Simulation summary

We ran rev-vdW-DF2 on the reaction CH3CH2CH* → CH3CH2C* + H* on Ir(111) (remark: the saddle is mainly another motion than the bond's breaking) and found that its C–H distance in the transition state, breaking bond is 1.13 angstrom, its ν_imag of the transition state (magnitude, slab frozen) is 45 cm⁻¹, its net Bader charge of the adsorbate at the transition state is -0.15 e and its zero-point energy contribution to the forward activation barrier is 0.00 eV.

When the reaction CH2CHCHO* + O* → CHCHCHO* + OH* on the Cu(111) surface is calculated with rev-vdW-DF2, the C–H distance in the transition state, breaking bond is 1.44 angstrom, the TS H···O distance (bond formation) is 1.25 angstrom, the ν_imag of the transition state (magnitude, slab frozen) is 1547 cm⁻¹, the net Bader charge of the adsorbate at the transition state is -1.34 e and the zero-point energy contribution to the forward activation barrier is -0.16 eV.